Simulation summary

PBEsol ΔSCF on r2SCAN+rVV10 geometries gives a surface Zn atom (bonded to 3 O, and to N of the adsorbate; 1.1 Å below the adsorbate-free surface's top heavy atom; one of 2 alike) beside intact adsorbed Hf(NMe2)4 on hydroxylated wurtzite ZnO(0001), with 5.6 bridging OH per nm² (coverage 0.92 per nm²) (remark: its lab check passed, but had no case like this; the slab has an unscreened polarization field; the slab's own field lowers the top's lines by roughly 0.2 eV against the substrate's; its calibration, in a metal, may not carry over; a bond of the surface opens) a Zn 2p3/2 core ionization energy (relative to the vacuum level of the surface with no adsorbate, calibrated using one experimental peak) of 1024.10 eV.